{"compound": "CH3NC(CH3)O adsorbed on Rh(111)", "method": "RPBE//rev-vdW-DF2", "remark": "the same calculation in rev-vdW-DF2 missed its lab check", "ΔE_form (ref. CH4(g), NH3(g), H2O(g), H2(g)) [eV]": 3.76}
{"compound": "gaseous AsF5", "system": "name: arsenic pentafluoride", "method": "ωB97X-D3(BJ)", "smallest arsenic–fluorine internuclear separation (central atom to ligand) [Å]": 1.683, "longest As(center)–F(ligand) distance [Å]": 1.705, "smallest F–As–F bond angle [deg]": 90, "largest F–As–F bond angle [deg]": 180}
{"compound": "an isolated pair of neutral Ar and Ta atoms", "system": "lowest electronic state found, relative to the separate atoms", "method": "scalar-relativistic LDA", "remark": "not checked against measurements", "interatomic potential at 0.3 Å [eV]": 7609.7, "interatomic potential at 0.35 Å [eV]": 5077.7, "interatomic potential at 0.4 Å [eV]": 3504.3, "interatomic potential at 0.45 Å [eV]": 2459.3, "interatomic potential at 0.5 Å [eV]": 1758.8, "interatomic potential at 0.6 Å [eV]": 964.3}
{"compound": "ordered Hf0.5Zr0.5O2", "space_group": "P-1", "system": "Zr-site Ge, ordered compound, μi set to the pure elements", "method": "r2SCAN with HSE06 band edges", "remark": "not checked against measurements", "midgap formation energy [eV]": 7.12, "favoured charge state with the Fermi energy at the middle of the band gap [e]": 0.00}